First-principles data

formula; symmetry; system; method; remark; result
random diamond-cubic Si0.917Ge0.083 alloy; -; -; DFT (r2SCAN); -; "mean Bader charge of Si 0.03 e; mean Bader charge of Ge -0.36 e"
diffusion of oxygen in bulk copper; -; -; DFT (r2SCAN); this method missed its lab check; migration barrier of the interstitial O 0.59 eV
decomposition of chemisorbed or physisorbed AlH3 to surface-bound AlH2 and H on Al/Co-terminated CoAl(110); -; -; rev-vdW-DF2; -; "Al-H distance in the transition state (breaking bond) 2.23 Å; magnitude of the transition state's imaginary frequency (rigid slab) 334 cm-1; net Bader charge on the adsorbate in the transition state 0.41 e; zero-point correction to the forward barrier -0.03 eV"
monoclinic InGaZnO4; P2/m; complex of an aluminum-on-gallium substitution and a nitrogen-on-oxygen substitution, Ga and Zn ordered in rows, charge +2, C1 but nearly Cs symmetry, local vibrational mode: the highest of 4 found about its light atoms, mainly a stretch of O-N; DFT (r2SCAN); the defect has a further local mode, which wasn't calculated; "share of the mode's kinetic energy (on the defect's N) 0.53; share of the mode's kinetic energy (on an O 1.40 Å from the defect's N) 0.46"
pseudomorphic Pt overlayer on clean TiN(100); -; -; RPBE; the same calculation in r2SCAN+rVV10 missed its lab check on wetting; energy per atom to add monolayer 3 from the unstrained bulk metal 0.12 eV
Ti on W's site beside an adatom of H in free-standing monolayer 2H-WS2; -; -; r2SCAN+rVV10; "the same atoms are lower as another defect; not checked against measurements"; formation energy when neutral (from hcp Ti, H2 gas and bcc W) -0.20 eV
gaseous NiCp; -; name: (cyclopentadienyl)nickel; PBE0-D3(BJ)//ωB97X-D3(BJ); "not checked against measurements; a ground state's spin is unsure"; "adiabatic electron affinity 0.75 eV; anion vertical detachment energy 0.88 eV"
bare RuAl(110); -; "C atom (in C2H6FSi; bonded to 3 H and Si; one of 2 alike) of reacted SiMe3F (split into C2H6FSi (on Ru) and CH3 (on Ru)), coverage 1.00 per nm²"; RPBE ΔSCF on r2SCAN+rVV10 geometries; "not checked against measurements; other products may be lower"; core-level C 1s binding-energy shift (relative to C bonded to 3 H and Si in gaseous SiMe3F, after adding the adsorbate-free surface's work function) -1.79 eV
PF3* on Si-terminated IrSi(011) (setting with b < a < c); -; -; optB88-vdW//rev-vdW-DF2; the same calculation in rev-vdW-DF2 missed its lab check; "adsorption energy (negative if bound) -1.26 eV; formation energy (against HF(g), PH3(g) and H2(g)) -2.80 eV"
reaction Ti(N(CH3)2)3(NH2)(Cp)* → Ti(N(CH3)2)2(NH2)(Cp)* + N(CH3)2* on N/Ti-terminated TiN(100); -; -; RPBE//rev-vdW-DF2; this method puts whole depositions too far uphill; reaction energy (each species adsorbed separately) -1.12 eV
tetragonal YAu2Si2; I4/mmm; (111) single crystal, in-plane transport perpendicular to [1-10], fully diffuse surface scattering (p = 0); r2SCAN + a Boltzmann size-effect model; "not checked against measurements; its bulk resistivity comes from a calculation that missed its lab check"; "square-wire resistivity at 295 K (5 nm wide) 46.2 μΩ cm; square-wire resistivity at 295 K (10 nm wide) 31.7 μΩ cm; square-wire resistivity at 295 K (20 nm wide) 24.5 μΩ cm"
P42/nmc-phase ZrO2 with 6.25% Si cation substitution and uncompensated vacancies on 3.12% of the O sites; -; zero stress, one Zr30Si2O62 special quasirandom structure (SQS); hybrid DFT (HSE06); not checked against measurements; mean optical permittivity 4.97
SnO2:Si (P42/mnm, 6.25% of the Sn sublattice, [Si] = 1.7×10²¹ cm⁻³); -; neutral dopants in a periodic supercell, undoped r2SCAN lattice parameters, without SOC; DFT (r2SCAN); not checked against measurements; "shift of the valence band edge on doping (aligned at the host's cores) 0.190 eV; spectral weight kept by the valence band edge 87 %; share of the valence band edge on Si 0.0 %; shift of the conduction band edge on doping (aligned at the host's cores) -0.066 eV; spectral weight kept by the conduction band edge 99 %; share of the conduction band edge on Si 2.2 %"
a-In-Zn-O (cation ratio In:Zn = 1:1); -; "In atom (bonded to 6 O; 2.98 Å from the defect) at interstitial H (charge +1; as a hydroxyl; nearest metals Zn at 2.4 Å, Zn at 2.6 Å, In at 2.6 Å, In at 2.8 Å and In at 3.0 Å)"; LAK on r2SCAN geometries; "such values missed their lab check, which had only other elements; a learned potential made the glass"; quadrupole coupling C_Q of ¹¹⁵In -127 MHz
polar Pca2₁ HfO2 with cation-site fractions of 3.12% Al and 3.12% Ta; -; zero stress, one Hf30AlTaO64 special quasirandom structure (SQS); DFT (r2SCAN); not checked against measurements; mean optical permittivity 4.70
gaseous Zr2(thd)2(OiPr)6 in the saturated vapor over solid Zr2(thd)2(OiPr)6; -; molecular crystal, space group P-1, 1 formula unit per primitive cell, an ordered model of a disordered crystal; rev-vdW-DF2; "this method missed its lab check on differences between like compounds; melting and decomposition are ignored; this method overstates metal-organics' vapor pressures, on average over tenfold; a very soft mode may overstate the entropy and pressure; this functional's sublimation energies depend on the pseudopotentials"; mole fraction (at the temperature where the vapor pressure is 1 Torr) 0.089